Computed values

We ran HSE06 on Tb2Co(SO4)2(TeO3)2 (space group P-1) and found that its electronic permittivity is 3.18, its refractive index is 1.78, its birefringence is 0.101, its reflectance below the gap is 0.079 and its electronic polarisability is 28.9 Å³ per formula unit.

We ran r2SCAN + spin-orbit coupling on n-type carriers in Ba2Sc2O5 (space group P4/mmm, tetragonal) and found that its highest power factor over relaxation time (300 K) is 3.5 ×10¹⁰ W/(m K² s), its highest power factor over relaxation time (600 K) is 9.6 ×10¹⁰ W/(m K² s) and its highest power factor over relaxation time (900 K) is 17 ×10¹⁰ W/(m K² s).

When Ba2Zn2P2O (space group C2/m, monoclinic) is calculated with r2SCAN, the rms displacement along one axis at 298 K (Ba) is 0.099 Å, the rms displacement along one axis at 298 K (Zn) is 0.096 Å, the rms displacement along one axis at 298 K (P) is 0.090 Å and the rms displacement along one axis at 298 K (O) is 0.103 Å.

We ran r2SCAN on Zn2GeSiN4 (space group I-42m) (at 600 K) and found that its lattice thermal conductivity is 25 W/(m K), its isotopically pure lattice thermal conductivity is 27 W/(m K), its lattice thermal conductivity in 100 nm grains is 12 W/(m K), its lattice thermal diffusivity is 7.4 mm²/s, its isochoric heat capacity is 3.43 MJ/(m³ K) and its heat capacity weighted anharmonic linewidth percent of frequency is 1.3.